First-principles data

tetragonal PtAgCu₂ (space group I4/mmm) was studied in PBEsol, where its density of states within about 0.2 eV of the Fermi level equals 0.277 states/eV per atom, its mean Fermi velocity equals 8.681 10⁵ m/s, its shear modulus (Hill average) equals 53.64 GPa, its Young's modulus (Hill average) equals 146.5 GPa, its elastic constant C11 equals 259.5 GPa and its elastic constant C12 equals 120.3 GPa.